{"formula": "La2BiAs", "sg": "P4/mmm", "case": "P = 1 GPa", "xc": "GGA-PBEsol", "electronic density of states near the Fermi level (within about 0.2 eV) [states/eV per atom]": 0.120}
{"formula": "YAu4In", "sg": "Cmmm", "case": "lattice fixed to that of YZn4In", "xc": "r²SCAN", "average nearest-neighbor distance ⟨d_NN⟩ [angstrom]": 2.699, "mean first-shell distance at the Au site [angstrom]": 2.781}
{"formula": "SbSeCl", "sg": "P6_3mc", "xc": "DFT-LDA", "volume [Å3/atom]": 26.1}
{"formula": "MgZnGa2Al2O8", "sg": "Imm2", "case": "(001)-plane biaxial strain: -1.5%, cell clamped out of plane", "xc": "HSE", "average nearest-neighbor distance ⟨d_NN⟩ [angstrom]": 1.918, "shortest Mg–X distance (X in the first shell) [angstrom]": 1.928, "longest Mg–neighbour distance in the first coordination sphere [angstrom]": 1.942}